First-principles data

Crystal  Space group  Case  Method  Result
C₂H₈FN₄O₄P  No. 9  -0.8% uniaxial strain along [001]  HSE06+BSE  exciton binding energy (lowest direct state) 3.001 eV; spectral position of the lowest-energy bright exciton 4.810 eV; BSE refractive index at 589 nm 1.697
GaSF  Amm2  -  HSE06+BSE  exciton binding energy (lowest direct state) 0.681 eV; BSE refractive index at 589 nm 2.188
RbYbSe₂  No. 166  on the lattice of RbEuSe2  HSE06+BSE  exciton binding energy (lowest direct state) 0.496 eV; spectral position of the lowest-energy bright exciton 3.162 eV; BSE refractive index at 589 nm 2.561
Li₂TiCl₆  No. 162  -  HSE06+BSE  exciton binding energy (lowest direct state) 1.761 eV; spectral position of the lowest-energy bright exciton 2.094 eV